DFT results

According to hybrid DFT (HSE06), a chromium-for-titanium substitution in anatase TiO2 (I41/amd) (charge +2, spin 1, about Cs symmetry, nucleus: O with 3 Ti at 1.92 to 1.99 Å, 4.35 Å from the atom with the most spin, mean of 2 alike) (remark: a lower, rearranged state exists; the ground state is unsure) has a site-projected net spin of p character (PAW sphere) of 0.025 electrons.